Computed values

At the r2SCAN+rVV10 level, a short-circuited RuAl(110)/Hf0.5Zr0.5O2(001)/RuAl(110) capacitor with a ferroelectric Pca2_1 film (8 cation planes thick, ordered alloy, CsCl-type RuAl strained to fit the film, abrupt single-domain model, polarization counted from cubic fluorite, with 1/2 O added for each outermost cation at its top interface, polarized away from the top interface, at the interface that the polarization points toward) (remark: not checked against measurements; the film reconstructed here) shows a Zr(film)–Ru(electrode) contacts per unit interface area of 8.8 per nm², a min. contact length (film Zr to electrode Ru) of 2.46 Å, an average Zr–Ru contact length (Zr in the film, Ru in the electrode) of 3.14 Å, a Hf(film)–Ru(electrode) contacts per unit interface area of 7.6 per nm², a min. contact length (film Hf to electrode Ru) of 2.59 Å and an average Hf–Ru contact length (Hf in the film, Ru in the electrode) of 3.10 Å.